| Formula | Space group | Method | Remark | Mixing enthalpy with respect to P3m1 HfSnS₄ and P3m1 HfSnSe₄ [meV/atom] |
|---|---|---|---|---|
| Hf₂Sn₂Se₇S | Cm | r2SCAN+D3(BJ)-ATM | doubtful: it includes the strain energy of another functional's geometry | -8.403 |
| HfSnSe₂S₂ | Cm | r2SCAN+D3(BJ)-ATM | doubtful: it includes the strain energy of another functional's geometry | 3.985 |